First-principles data

Q: What does r2SCAN+rVV10 give for HfCp2Me2 adsorbed on amorphous SiO2 with 4.1 F per nm² (coverage 0.69 per nm², intact) (remark: one small patch, and a learned potential made the glass; the surface is metastable, as it has a lower form)?
A: The q$_{ads}$ (Bader, net) is 0.04 e and the change in vacuum level on adsorption is -0.19 eV.

Task: estimate the LDA result for an anatase TiO$_{2}$ supercell of 8 formula units with 1 Ta substituting for Ti and 1 N for O (lowest arrangement found, stress-free, space group Cm, the ideal anatase cell's axes a ≤ b) (remark: the same calculation in PBEsol on the r2SCAN+rVV10 structure missed its lab check).
Answer: electronic dielectric constant along a 6.75, b-axis optical permittivity 7.40 and optical-frequency dielectric constant for E ∥ c 6.38

Task: estimate the detailed balance with unit sticking on rev-vdW-DF2 result for I2 on Si-terminated NiSi$_{2}$(111) (remark: this method missed its lab check on binding energies).
Answer: log10 of the rate constant for desorption in s⁻¹ at 200 °C 5.8, log10 of the rate constant for desorption in s⁻¹ at 300 °C 7.4 and log10 of the rate constant for desorption in s⁻¹ at 400 °C 8.5

Task: estimate the r2SCAN result for a Zn atom (bonded to 4 O; to 5 O without the defect; 3.37 Å from the defect) at interstitial H (charge +1; as a hydroxyl; nearest metals Zn at 2.2 Å, Zn at 2.3 Å, In at 2.7 Å, In at 2.8 Å and Zn at 2.9 Å) in amorphous indium zinc oxide with an atomic In:Zn ratio of 1:3 (remark: not checked against measurements; a learned potential made the glass; without the cell's charged background, about 0.2 eV higher per unit of positive charge; with the core hole its sign may differ).
Answer: Zn 1s XPS binding energy shift (initial-state approximation) referenced to the mean of all Zn sites in the defect-free film 0.47 eV and change in the atom's initial-state Zn 1s binding energy on introducing the defect 0.20 eV

Task: estimate the r2SCAN+rVV10 result for polar orthorhombic (Pca21) HfO2 with Gd on 6.25% of the cation sites and compensating vacancies on 1.56% of the O sites ((001) film at +2% biaxial strain, one quasi-random Hf30Gd2O63 cell, single domain, axis 1 the long one and 3 along the polarization as counted from fluorite) (remark: not checked against measurements).
Answer: stiffness tensor element c$_{44}$ 86 GPa, stiffness tensor element c$_{55}$ 65 GPa and stiffness tensor element c$_{66}$ 102 GPa

Q: What does HSE06 ΔSCF on r2SCAN+rVV10 geometries give for a surface O atom (bonded to 2 Hf, and to Hf of the adsorbate; 0.1 Å above the adsorbate-free surface's top heavy atom) beside intact adsorbed Hf(NMe2)4 on bare monoclinic HfO2(-111) (coverage 0.76 per nm²) (remark: its lab check passed, but had no case like this)?
A: The O 1s core-level binding energy (CLBE, from the surface's pre-adsorption vacuum level, aligned to one measured peak) is 534.78 eV and the O 1s chemical shift referenced to the substrate's own O 1s line is -0.70 eV.

Q: What does r2SCAN give for an O vacancy with added F near the interface of amorphous HfO2 on amorphous SiO2 (1.2 Å into the amorphous HfO2 from interface 1) (remark: one site in one model; a nearby site is lower; a lower state of another sort isn't counted; a lower structure may be missing; includes a wider rearrangement of the stack; not checked against measurements)?
A: The binding energy (positive if bound) relative to interstitial F 4.7 Å into the amorphous HfO$_{2}$, Fermi level at the VBM of amorphous HfO$_{2}$ is 0.82 eV and the E$_{b}$(F) referenced to F interstitial 4.7 Å inside a-HfO$_{2}$, bound > 0, E$_{F}$ = midgap of a-HfO$_{2}$ is 2.05 eV.

Q: What does RPBE give for W in No. 229 (in biaxial tension in (111), equal strains in the plane, free along its normal) (remark: past the first instability in r2SCAN)?
A: The true stress averaged over the two in-plane directions at ε$_{biax}$ = 12% is 41.7 GPa, the true stress averaged over the two in-plane directions at ε$_{biax}$ = 14% is 44.4 GPa, the true stress averaged over the two in-plane directions at ε$_{biax}$ = 16% is 46.2 GPa, the true stress averaged over the two in-plane directions at ε$_{biax}$ = 18% is 47.1 GPa, the true stress averaged over the two in-plane directions at ε$_{biax}$ = 20% is 47.2 GPa and the true stress averaged over the two in-plane directions at ε$_{biax}$ = 22% is 46.6 GPa.

Task: estimate the r2SCAN ΔSCF result for Sr replacing Al in wurtzite AlN (charge -1, atom: N with 3 Al at 1.82 Å and 1 Sr at 2.30 Å, 2.3 Å from the defect) (remark: such values missed their lab check).
Answer: E$_{B}$(N 1s) − E$_{B}$(N 1s, perfect crystal) -1.63 eV, initial-state contribution to the N 1s core-level shift relative to the perfect crystal -1.57 eV and ΔE$_{B}$(N 1s) due to final-state effects (vs. the pristine host) -0.06 eV

Task: estimate the r2SCAN+rVV10 result for a restructured β-Ga$_{2}$O$_{3}$(010) surface, fluorinated with terminal and bridge-bonded F, onto which 4.4 HF per nm² have been adsorbed (1.37 nm² cell) (remark: a rebuilt layer, which a real surface needn't reach).
Answer: mean Bader charge (added F bonded to 1 Ga and 1 H) -0.75 e, mean F-Ga bond length (added F bonded to 1 Ga and 1 H) 2.008 Å and mean F-H bond length (added F bonded to 1 Ga and 1 H) 1.023 Å

Q: What does PBEsol give for the Al adatom on the Al-terminated (111) surface of CsCl-type OsAl (ideal cut, lowest-energy termination) (remark: not checked against measurements; this ideal face wouldn't be stable in equilibrium)?
A: The ΔE$_{f}$^eff vs. stoichiometric bulk at 300 °C is -0.91 eV.

Task: estimate the r2SCAN result for F trapped at a vacancy of Au in AuAl$_{2}$ in No. 225 (F next to 2 Al).
Answer: d$_{min}$(F-Al) 1.84 angstrom and F–vacancy distance (vacancy on the nearest ideal Au site) 1.38 angstrom

Q: What does r2SCAN + T-matrix and Boltzmann transport give for Na replacing Ga in wurtzite GaN (charge -2, no free-carrier scattering, 1e20 defects/cm³, averaged over directions) (remark: this method missed its lab check on dopants that give free carriers; the defect's scattering is probably a little low)?
A: The lattice thermal conductivity at 300 K with a boundary scattering length of 20 nm is 17.5 W/(m·K), the lattice thermal conductivity at 300 K with a boundary scattering length of 100 nm is 40.9 W/(m·K) and the lattice thermal conductivity at 300 K with a boundary scattering length of 1000 nm is 78.4 W/(m·K).

Q: What does spin-polarized r2SCAN+rVV10 on geometries relaxed without spin give for a short-circuited SrVO$_{3}$/PbTiO$_{3}$/SrVO$_{3}$ (001) capacitor with a tetragonal P4mm film and VO$_{2}$-terminated electrodes (17 cation planes thick, ending in PbO, cubic perovskite SrVO3 strained to fit the film, abrupt single-domain model) (remark: the same calculation in HSE06 missed its lab check; carriers spilled into the film in r2SCAN+rVV10, so barriers and fields reflect a pinned band edge, not the interface)?
A: The n-type Schottky barrier with polarisation pointing away from the interface is 0.81 eV, the Φ$_{n}$ (P pointing toward the interface) is -0.45 eV, the hole Schottky barrier height with polarization pointing away from the interface is 1.18 eV and the hole barrier Φ$_{h}$ at the interface with positive bound polarization charge is 2.44 eV.

Task: estimate the B3LYP-D4/C-PCM with 12 explicit outer waters result for aqueous-phase [NbO(C$_{2}$H$_{6}$O$_{7}$P$_{2}$)(OH)(H$_{2}$O)$_{2}$] (octahedral, singlet, ligand bound by 2 phosphoryl O, protonated at alcohol O and phosphoryl O ×2; ligand, in any protonation state: 1-hydroxyethane-1,1-diphosphonate) (remark: a species often fell apart among outer waters).
Answer: average Nb–O(phosphoryl) bond length 2.042 angstrom, mean Nb–oxo bond distance 1.736 angstrom, average Nb–O distance to the hydroxo ligands 1.919 angstrom, mean Nb–O(water) bond distance 2.259 angstrom, number of solute–outer water hydrogen bonds with the solute as donor 5 and number of HOH···solute hydrogen bonds from the outer waters 7

Task: estimate the r2SCAN ΔSCF on r2SCAN+rVV10 geometries result for an O atom (bonded to 2 Al and Ni of the surface) of adsorbed atomic O on bare NiAl(110) (coverage 1.08 per nm²) (remark: not checked against measurements).
Answer: XPS chemical shift of O 1s vs. O bonded to 2 H in H$_{2}$O(g) (adsorbate-free surface work function added) -5.37 eV, initial-state O 1s CLS vs O bonded to 2 H in H$_{2}$O(g), after adding Φ of the adsorbate-free surface 0.23 eV and core-hole screening part of ΔE$_{B}$(O 1s) relative to O coordinated by 2 H in H$_{2}$O(g), with the adsorbate-free work function Φ added -5.60 eV

Q: What does PBEsol give for perovskite-type SrTiO$_{3}$ in which hafnium replaces 4 of the titanium atoms in 8 formula units (one quasi-random cell, stress-free, space group Cc) (remark: not checked against measurements)?
A: The lowest Γ-point optical phonon frequency (40-atom cell, no LO-TO splitting) is 35 1/cm and the frequency of the highest zone-center optical mode (40 atoms per cell, no LO/TO splitting) is 837 1/cm.

Q: What does a mean-field microkinetic model on r2SCAN+rVV10//rev-vdW-DF2 (worse than guessing on published processes) give for Ru thermal ALD on Ru(0001) with Ru(DMBD)(CO)$_{3}$ as precursor, HI as first co-reactant and H$_{2}$ as second co-reactant (doses: 10 Pa for 2 s then 100 Pa for 10 s then 100 Pa for 10 s, with 5 s purges, dmbd: 2,3-dimethylbutadiene) (remark: this model missed its lab check; the model has no sink for the precursor's carbon, so any that stays limits growth; self-limited growth)?
A: The net growth per cycle (GPC) of Ru at 300 °C is 2.2 atoms/nm² and the net growth per cycle (GPC) of Ru at 400 °C is 2.6 atoms/nm².

Task: estimate the r2SCAN+rVV10 result for one triplet O2 molecule in hydrogenated amorphous SiC with 42 atomic percent hydrogen (simulated as Si$_{40}$C$_{44}$H$_{60}$) (at one cell's bottleneck, in a ring of 9 Si and 9 C atoms, centred 1.66 Å from the nearest atom of the undisturbed glass, closest contact O to H 1.87 Å) (remark: not checked against measurements; the glass is a bond-switching model; the search can miss sites where the gas takes an electron or reacts).
Answer: activation energy for permeation, from the gas phase to the top of the easiest path through the glass 1.50 eV, energy barrier for diffusion along the easiest path through the glass (highest point minus lowest-energy site) 1.66 eV and permeation-barrier zero-point correction ΔE$_{ZPE}$ 0.05 eV

Q: What does rev-vdW-DF2//r2SCAN+rVV10 give for the reaction Zr(C2H5)* + F* + Zn(C2H5)2(g) → Zr(C2H5)2* + ZnF(C2H5)(g) at a top Zr atom (originally bonded to 6 F) on ($\bar{1}$11) face of β-ZrF$_{4}$ (1.80 nm² cell) (remark: not checked against measurements)?
A: The ligand uptake energy (negative = exothermic) is 1.61 eV.

Task: estimate the rev-vdW-DF2 result for the reaction Me-amd* → CH3NC(CH2)NCH3* + H* on Si-terminated CoSi2(111) (Me-amd: N,N'-dimethylacetamidinate) (remark: this method missed its lab check).
Answer: E$_{a}$ from the adsorbed reactant 0.87 eV

Q: What does RPBE give for TaB in No. 63 (remark: not checked against measurements)?
A: The electron-phonon coupling constant λ is 0.248, the transport e-ph coupling strength in the a direction, λ$_{tr}$,a is 0.241, the transport electron-phonon coupling constant λ$_{tr}$ along b is 0.249, the transport electron-phonon coupling constant λ$_{tr}$ along c is 0.241 and the Allen-Dynes logarithmic average phonon frequency is 28.0 meV.

Q: What does ωB97M-V//ωB97X-D3(BJ) give for the MoCl$_{4}$ + S⁺ + 2e⁻ channel in the electron ionization of gas-phase MoSCl$_{4}$ (remark: not checked against measurements; unsure, as CCSD(T) disagrees)?
A: The 0 K thermochemical threshold energy is 12.81 eV.

Q: What does r2SCAN+rVV10 give for SiMe(OMe)3 adsorbed on hydroxylated α-Al2O3(0001), with 15.3 bridging OH per nm² (coverage 0.73 per nm², intact)?
A: The q$_{ads}$ (Bader, net) is 0.01 e and the change in vacuum level on adsorption is -0.36 eV.

Q: What does transition-state theory with Eckart tunneling on PW6B95-D3(BJ)//ωB97X-D3(BJ) give for the gas-phase silylation Ir(acac)(CO)2 + SiH4 → Ir(SiH3)(CO)2 + Hacac (Hacac: acetylacetone (enol), acac: acetylacetonate) (remark: not checked against measurements)?
A: The common logarithm of the high-pressure limiting rate coefficient in cm³ molecule⁻¹ s⁻¹ at 100 °C is -28.9, the common logarithm of the high-pressure limiting rate coefficient in cm³ molecule⁻¹ s⁻¹ at 200 °C is -25.3, the common logarithm of the high-pressure limiting rate coefficient in cm³ molecule⁻¹ s⁻¹ at 300 °C is -23.0 and the common logarithm of the high-pressure limiting rate coefficient in cm³ molecule⁻¹ s⁻¹ at 400 °C is -21.4.

Q: What does TASK on r2SCAN geometries give for SnO$_{2}$ (P42/mnm) doped on the Sn site at an atomic ratio Ta/(Ta+Sn) of 6.25% (1.7×10²¹ cm⁻³) (periodic array of neutral dopants, at the undoped r2SCAN lattice, no spin-orbit coupling) (remark: not checked against measurements; dopant states pin the Fermi level, so the carrier count is an estimate)?
A: The mean energy of the third-lowest Ta d level in the conduction band (above the valence band edge) is 5.22 eV, the bottom of the third-lowest Ta d level in the conduction band (above the valence band edge) is 4.80 eV, the top of the third-lowest Ta d level in the conduction band (above the valence band edge) is 5.51 eV, the filling of the third-lowest Ta d level in the conduction band is 0.0 % and the share on Ta of the third-lowest Ta d level in the conduction band is 66 %.

Task: estimate the RPBE//r2SCAN+rVV10 result for Br/Mo(110) with 14.3 Br atoms nm⁻² adsorbed on the originally clean surface (0.84 nm² cell) (remark: a rebuilt layer, which a real surface needn't reach; r2SCAN+rVV10 missed its lab check on level shifts).
Answer: Φ 5.51 eV and work function shift with respect to the unmodified surface 1.13 eV

Q: What does r2SCAN give for an additional O atom in a-Ti$_{35}$Si$_{22}$N$_{43}$ (in one cell, at the highest saddle of the easiest endless path, with nearby atoms Si 1.70, Ti 1.98, Ti 2.09 Å away) (remark: a learned potential made the glass; no mode is imaginary here, as the unstable one also moves the host)?
A: The vibration frequency of the softest of the three oxygen modes in a static host is 146 1/cm, the O vibrational frequency (host atoms fixed, middle of three modes) is 353 1/cm and the highest of the three O vibrational frequencies with host atoms fixed is 673 1/cm.

Q: What does RPBE//r2SCAN+rVV10 give for the etch step (*Ge)(*GeH)GeF2 + HF(g) + H2O(g) → (*Ge)GeF3 + *GeH2 + H2O(g) (HF breaking the Ge-Ge chain bond, with H2O as the proton's relay; once the site has reacted with 1 HF) on H-terminated Ge(110) (one H per surface Ge atom) (1.36 nm² cell) (remark: r2SCAN+rVV10 missed its lab check on barriers)?
A: The activation energy from the adsorbed state is 1.90 eV, the transition-state energy relative to the separated reactants is 1.47 eV and the activation energy of the reverse reaction starting from the adsorbed products is 0.91 eV.

Q: What does rev-vdW-DF2 give for CH$_{2}$(ads) on PtSi(011) (b < a < c setting) with outermost Si layer (remark: this method missed its lab check)?
A: The formation energy w.r.t. CH$_{4}$(g) + H$_{2}$(g) is 0.94 eV.

Task: estimate the HSE06 on r2SCAN geometries result for an O atom (bonded to 1 In, 1 Ga and 1 Zn at 1.83 to 2.05 Å) in low-density amorphous InGaZnO$_{4}$ (5.24 g/cm³) (defect-free, quenched sample 8) (remark: such values missed their lab check; a learned potential made the glass).
Answer: ¹⁷O quadrupolar coupling constant C_Q 4.87 MHz

Q: What does PBEsol ΔSCF on r2SCAN+rVV10 geometries give for a Cl atom (in Cl3Si; bonded to Si, and to Ir of the surface) of reacted Si2Cl6 (split into Cl2Si (on Ir and O), Cl3OSi (with O from the slab, on Ir) and Cl (on Ir)) on Ir(111)-(2×2) with 0.25 ML of O in fcc sites (coverage 0.98 per nm²) (remark: not checked against measurements; other products may be lower)?
A: The Cl 2p3/2 XPS chemical shift referenced to Cl bonded to Si in the free Si$_{2}$Cl$_{6}$ molecule after addition of the adsorbate-free surface's work function is -1.12 eV.